First-principles data

[PBEsol on r2SCAN geometries] In interstitial in a-TiO2, EF = Eg/2 above the VBM (remark: not checked against measurements; a learned potential made the glass): equilibrium charge state = 3 e
[HSE06 on r2SCAN geometries] an extra Ir atom in porous organosilicate glass (SiCOH) with two methyl groups to three Si, Fermi level at mid-gap (remark: not checked against measurements; the glass is a bond-switching model): equilibrium charge state = 1 e